{"compound": "HCHO* → CH2* + O* on Ru(0001) precovered with 2.0 CH2CHCHCH2/nm²", "system": "1.02 nm² surface supercell", "method": "RPBE//rev-vdW-DF2", "activation barrier from the adsorbed reactant [eV]": 0.93, "reverse activation barrier from the separately adsorbed products [eV]": 1.76, "energy of the transition state less that on the clean surface, both relative to the gas [eV]": 0.11}
{"compound": "CoSi2", "space_group": "Fm-3m, #225", "system": "randomly distributed substitutional Ar on Co sites, c = 5.8/100 per lattice site, or 17% relative to Co sites only", "method": "GGA-PBEsol", "remark": "the lattice partly rebuilt itself on relaxing; a cell changed shape, which a film might not allow", "density of states at the Fermi level [states/(eV atom)]": 0.28}
{"compound": "an O vacancy near the interface of amorphous HfO2 on amorphous SiO2 (model 2)", "system": "1.2 Å into the amorphous SiO2 from interface 1, total charge 0, reaction: Si-Si + HF → Si-F + H-Si", "method": "r²SCAN+rVV10", "remark": "one path at one site in one model; an end point may not be fully relaxed; may include a change elsewhere in the stack; the reactants have a lower arrangement; not checked against measurements", "energy of the initial state relative to the neutral site alone and HF in the gas [eV]": -0.55}
{"compound": "a-In2O3", "system": "In atom (bonded to 6 O; 3.63 Å from the defect) at interstitial H (charge +1; as a hydroxyl; nearest metals In at 2.4 Å, In at 2.4 Å, In at 2.5 Å, In at 2.7 Å and In at 3.5 Å)", "method": "LAK on r²SCAN geometries", "remark": "such values missed their lab check, which had only other elements; a learned potential made the glass; the structure isn't a minimum in HSE06", "quadrupole coupling C_Q of ¹¹⁵In [MHz]": 298}